DFT results

Calculations on the (061) surface of LaMnSi2 (space group Cmcm) with r2SCAN yield a surface energy of 1.03 J/m2.

Calculations on a (0001)-oriented Bi10Te3 surface (space group R-3m) with r2SCAN yield a surface energy of 0.10 J/m2.

Calculations on a (114)-oriented TlCl2 surface (space group I4_1/a) with r2SCAN yield a surface energy of 0.12 J/m2.

Calculations on a (101)-oriented AlInSb2 surface (space group I-42d) with r2SCAN yield a surface energy of 0.65 J/m2.